Computed values

We ran r2SCAN+rVV10 on a surface O atom (bonded to H and Zn, and to Sn of the adsorbate; donating an H bond to O; 0.6 Å above the adsorbate-free surface's top heavy atom) beside the adsorbed product of the step O-SnCl3* + H2O → O-SnCl2(OH)* + HCl (earlier: SnCl4 binds at O-H and loses Cl as HCl) on hydroxylated wz-ZnO(0001) (5.6 μ-OH nm⁻²) (adsorption density 0.92 nm⁻²) (remark: the slab has an unscreened polarization field; the product may have lower forms) and found that its d(O–H) is 1.01 Å, its d(O–Zn) is 2.01 Å, its O–Sn bond length to the adsorbate is 2.02 Å and its H···O hydrogen-bond length (as donor) is 1.63 Å.
When a short-circuited Ru(0001)/wurtzite AlN(0001)/Ru(0001) capacitor (8 cation planes thick, hcp Ru strained to fit the film, abrupt single-domain model, with 1 N added for each outermost cation at its top interface, polarized away from the top interface) is calculated with HSE06 band edges on the r2SCAN+rVV10 line-up (remark: this method missed its lab check), the Φ_n (P pointing away from the interface) is 3.42 eV, the Φ_n (P pointing toward the interface) is 3.31 eV, the Schottky barrier for holes Φ_Bp (P away from the contact) is 2.25 eV and the hole barrier height for polarization directed toward the interface is 2.36 eV.
When calcium and germanium co-doped GaN, hexagonal BN-like polymorph with planarity enforced, 25% and 25% of cation sites respectively (no applied stress, one SQS realization with cell contents Ga24Ca12Ge12N48) is calculated with HSE06 on r2SCAN+rVV10 geometries (remark: not checked against measurements), the VBM relative to wurtzite, aligned at the anions is 0.21 eV and the conduction band minimum relative to that of the wurtzite phase, anion-aligned is -0.08 eV.
We ran rev-vdW-DF2 on TiCl4 adsorbed on Al-terminated γ-TiAl(110) precovered with 8.8 Cl per nm² (1.37 nm² cell) (remark: the surface itself rearranges; the layer has a lower arrangement that the search missed; the search may have missed a lower arrangement of the layer; may include a further rebuilding of the surface; the layer is metastable) and found that its net Bader charge of the adsorbate is -0.57 e, its adsorption-induced work function shift Δφ is -0.39 eV and its highest harmonic vibrational frequency of the adsorbate is 487 cm⁻¹.
We ran r²SCAN on an O atom (bonded to 3 Ga; 2.97 Å from the defect) at interstitial H (charge +1; as a hydroxyl; nearest metals Zn at 2.4 Å, Ga at 2.6 Å, In at 2.7 Å, Ga at 2.9 Å and Ga at 3.3 Å) in In-Ga-Zn oxide (amorphous, 1:4:1 metal atomic ratio) (remark: not checked against measurements; a learned potential made the glass; without the cell's charged background, about 0.2 eV higher per unit of positive charge; with the core hole its sign may differ) and found that its ΔE_B(O 1s, initial state) with respect to the pristine-film O average is 0.04 eV and its O 1s binding energy shift without final-state effects, relative to the same atom in the absence of the defect is 0.34 eV.
When Cl diffusion along the coincidence interface of Cu(111) with Al-terminated α-Al2O3(0001) (matched at 13:4 surface cells, rotated by 13.9°, Al2O3 strained by -4.2% and -4.2%) is calculated with RPBE (remark: the same calculation in r2SCAN missed its lab check; an idealized interface; the cell's two interfaces act on each other across the thin layer), the diffusion barrier of the Cl_CuV_Cu pair along [-101] is 1.63 eV and the diffusion barrier of the Cl_CuV_Cu pair along [1-21] is 1.63 eV.
When OH adlayer on Al-terminated NiAl(100) (in-plane cell area 1.0 nm²) is calculated with optB88-vdW//rev-vdW-DF2 (remark: not checked against measurements; the surface itself rearranges), the average formation energy per adsorbate at a coverage of 13.1 nm⁻², relative to gas-phase H2O and H2 is -1.82 eV and the average formation energy per adsorbate at a coverage of 17.1 nm⁻², relative to gas-phase H2O and H2 is -1.49 eV.
We ran ωB97M-V with measured sublimation enthalpies and rev-vdW-DF2's formation energy of the solid on the reaction Co(tmeda)Cl2(g) + 5/2 Al(CH3)2Cl(g) → CoAl(s) + 3/2 AlCl3(g) + 9/2 C2H2(g) + 2 HCN(g) + 10 H2(g) (tmeda: tetramethylethylenediamine) (remark: this method missed its lab check) and found that its ΔH_r at 298 K is 14.20 eV.
We ran r2SCAN on r2SCAN+rVV10 geometries on a surface Hf atom (bonded to 5 O, and to Cl of the adsorbate; 0.9 Å below the adsorbate-free surface's top heavy atom; Hf-O 1.93 to 2.18 Å, Hf-adsorbate Cl 2.79 Å) beside reacted Si2Cl6 (split into Cl4Si2 (on O) and 2 × Cl (on Hf)) on bare monoclinic HfO2(001) (coverage 0.95 per nm²) (remark: the surface is metastable, as it has a lower form; other products may be lower) and found that its ground-state Bader charge of Hf is 2.59 e and its Q_Bader of Hf (final state, incl. core-hole charge) is 2.71 e.
We ran PBE0-D3(BJ)/SMD//B3LYP-D4 on rupture of the Si–N linkage of Si(CH3)2(NH2)-NHSiH3 (a molecular model of SiCN) on attack by HF together with HCl in water (associative route in 1 M pre-associated etchant with 3 extra explicit solvent waters) (remark: this method missed its lab check; in ωB97M-V/SMD it lies below a neighboring minimum, so is no barrier from that side) and found that its ΔG of TS2 vs. separated reactants (H transfer, 25 °C) is -39.3 kJ mol⁻¹.
We ran r²SCAN on a Ga atom (bonded to 4 O; 3.89 Å from the defect) at an O vacancy holding one H (charge +1; as H on metal; the missing O was bonded to 3 Ga; nearest metals Ga at 1.9 Å, Ga at 2.2 Å, Ga at 2.6 Å, Ga at 2.7 Å and Ga at 2.9 Å) in Ga2O3 with an amorphous structure (remark: not checked against measurements; a learned potential made the glass; without the cell's charged background, about 0.2 eV higher per unit of positive charge; with the core hole its sign may differ) and found that its ΔE_B(Ga 1s, initial state) with respect to the pristine-film Ga average is 0.01 eV and its Ga 1s binding energy shift without final-state effects, relative to the same atom in the absence of the defect is 0.07 eV.
When random substitution of molybdenum by argon in Mo in Im-3m, no. 229 (c = 6.0/100 per lattice site) is calculated with LDA on PBEsol geometries, the electronic density of states at the Fermi energy, N(E_F) is 0.64 states/(eV atom).